| Formula | Symmetry | System | Functional | Result |
|---|---|---|---|---|
| AuCd-type MoPt | - | - | EAM (force field) | lowest zone-centre optic mode frequency (negative when imaginary) 26.57 1/cm |
| Ta₂Pt | I4/mcm, no. 140 | - | GGA-PBEsol | lowest zone-centre optic mode frequency (negative when imaginary) 75.05 1/cm; e-ph resistivity at 300 K (I ∥ ab) 43.67 uOhm cm; c-axis electron-phonon resistivity at 300 K 33.07 uOhm cm; electron-phonon coupling strength λ 0.437; electron mean free path at 300 K 4.010 nm |
| Hg3Be2Se5 | R3m | - | GGA-PBEsol | lowest zone-centre optic mode frequency (negative when imaginary) 14.61 1/cm |
| dolomite-type CdMgC2O6 | R-3 | - | GGA-PBEsol | lowest zone-centre optic mode frequency (negative when imaginary) 131.0 1/cm; average electronic part of the relative permittivity 3.150; n_∞ (orientational average) 1.775; birefringence n_∥ − n_⊥ relative to the optic axis -0.231 |
| ordered Ga₀.₂Sc₀.₈N | Imm2, no. 44 | - | PET-OMat-S+D3(BJ) (machine-learned potential) | lowest zone-centre optic mode frequency (negative when imaginary) 104.2 1/cm |
| La6BiSe12 | R-3 | - | r²SCAN | lowest zone-centre optic mode frequency (negative when imaginary) 44.54 1/cm |
| Cs2TaNbO6 | R3m | - | GGA-PBEsol | lowest zone-centre optic mode frequency (negative when imaginary) 115.6 1/cm; average electronic part of the relative permittivity 5.102; n_∞ (orientational average) 2.259; birefringence n_∥ − n_⊥ relative to the optic axis -0.153 |
| Pb₃PtS₇Te | R3m, no. 160 | lattice parameters set to Sn₃PtS₇Te values | MACE-MPA-0 (machine-learned potential) | lowest zone-centre optic mode frequency (negative when imaginary) -55.50 1/cm |